Task: estimate the r2SCAN meta-GGA result for Y5CoB (P4/nmm).
Answer: formation energy -0.13 eV per atom

Q: What does r2SCAN meta-GGA give for Sr₂BiVO₆ (strontium bismuth vanadium oxide) (Cmc2₁)?
A: The formation energy is -2.68 eV per atom.

Task: estimate the DFT (PBE) result for Cs₄Cu₃F₈ (cesium copper fluoride) (Immm).
Answer: formation energy -2.04 eV per atom

Task: estimate the DFT (PBE) result for MgAl₂S₄ (magnesium aluminum sulfide) (R3̄m).
Answer: formation energy -1.18 eV per atom

Q: What does r2SCAN meta-GGA give for BaMgZnP₂ (barium magnesium zinc phosphide) (P3̄m1)?
A: The formation energy is -0.96 eV per atom.

Task: estimate the rev-vdW-DF2 result for AsClF₄ (Pmmn).
Answer: formation energy -1.78 eV per atom

Task: estimate the r2SCAN meta-GGA result for Ho2Pd2Cd (P4/mbm).
Answer: formation energy -0.85 eV per atom

Q: What does r2SCAN meta-GGA give for intermetallic Th₂Mn₂Co₁₅ (R3̄m)?
A: The formation energy is -0.09 eV per atom.

Task: estimate the r2SCAN+rVV10 result for PtGeTe (P21/c).
Answer: formation energy -0.49 eV per atom

Task: estimate the r2SCAN meta-GGA result for intermetallic Lu₃Pd₂Ga₉ (Immm).
Answer: formation energy -0.64 eV per atom

Task: estimate the r2SCAN meta-GGA result for Rh₂FeSb (rhodium iron antimonide) (I4/mmm).
Answer: formation energy -0.26 eV per atom

Q: What does r2SCAN meta-GGA give for Th₂AlH₄ (thorium aluminum hydride) (I4/mcm)?
A: The formation energy is -0.51 eV per atom.

Q: What does r2SCAN+rVV10 give for SrThF₆ (strontium thorium fluoride) (I4₁/a)?
A: The formation energy is -4.20 eV per atom.

Q: What does r2SCAN meta-GGA give for Sr2La2O5 (Cmcm)?
A: The formation energy is -3.32 eV per atom.

Task: estimate the r2SCAN meta-GGA result for intermetallic IrZn (P6₃/mmc).
Answer: formation energy -0.20 eV per atom

Q: What does r2SCAN+rVV10 give for CsZn₄P₃ (cesium zinc phosphide) (R3̄m)?
A: The formation energy is -0.39 eV per atom.

Task: estimate the DFT (PBE) result for PbMnTeO₆ (P312).
Answer: formation energy -1.32 eV per atom

Q: What does r2SCAN meta-GGA give for NaF(BF₄) (P1̄)?
A: The formation energy is -2.71 eV per atom.

Q: What does r2SCAN meta-GGA give for V₅CoB₁₂ (vanadium cobalt boride) (P6/mmm)?
A: The formation energy is -0.61 eV per atom.

Task: estimate the r2SCAN meta-GGA result for Co₂Mn₂O₃S (C2).
Answer: formation energy -1.32 eV per atom

Q: What does r2SCAN meta-GGA give for Rb₂CaF₄ (rubidium calcium fluoride) (I4/mmm)?
A: The formation energy is -3.47 eV per atom.

Q: What does r2SCAN meta-GGA give for orthorhombic TlI?
A: The formation energy is -0.76 eV per atom.
Experimentally, it has a formation enthalpy of -123.8 kJ/mol (298 K).

Q: What does DFT (PBE) give for TaCoP (tantalum cobalt phosphide) (Pnma) (spin-unpolarized)?
A: The formation energy is -0.83 eV per atom.

Q: What does r2SCAN meta-GGA give for intermetallic LiScTl (P6̄m2)?
A: The formation energy is -0.32 eV per atom.

Q: What does DFT (PBE) give for ScIrSi (scandium iridium silicide) (P2₁3)?
A: The formation energy is -0.84 eV per atom.

Q: What does r2SCAN+rVV10 give for CuVF₄ (copper vanadium fluoride) (I4₁md)?
A: The formation energy is -2.56 eV per atom.

Q: What does r2SCAN+rVV10 give for alpha-RbN3 (I4/mcm)?
A: The formation energy is -0.24 eV per atom.
Measurements on RbN3 (I4/mcm) find a formation enthalpy of -0.29 kJ/mol, or -0.000751 eV/atom.

Task: estimate the r2SCAN+rVV10 result for CdZn₂F₆ (cadmium zinc fluoride) (R3̄).
Answer: formation energy -2.46 eV per atom

Task: estimate the r2SCAN+U result for SrCo₂PtO₆ (strontium cobalt platinum oxide) (C2/m) (spin-unpolarized).
Answer: formation energy -1.54 eV per atom

Task: estimate the DFT (PBE) result for BaLuInBr₆ (barium lutetium indium bromide) (P3̄1c).
Answer: formation energy -1.71 eV per atom

Q: What does HSE06 hybrid DFT give for CsCuZn₂Se₃ (cesium copper zinc selenide) (P6₃/mmc)?
A: The formation energy is -0.77 eV per atom.

Q: What does r2SCAN meta-GGA give for Na₄IrO₄ (sodium iridium oxide) (I4/m)?
A: The formation energy is -1.44 eV per atom.